Compound & Case & Theory & Remark & Energy of formation from Ru(s), CH4(g) and H2(g) [eV] \\
\hline
Ru(cyclo[C(C(CH3)2)CHCHC(CH3)CHCH])(chd) adsorbed on Ru(10-11) & chd: 1,3-cyclohexadiene & RPBE//rev-vdW-DF2 & the same calculation in rev-vdW-DF2 missed its lab check & 17.94 \\